DFT results

According to r²SCAN+rVV10, SnTl2F2Cl4 in C2/m, #12 (+2% biaxial strain parallel to (001)) has a maximum first-shell bond length around thallium of 2.899 Å and an out-of-plane strain normal to (001) of -2.274 %.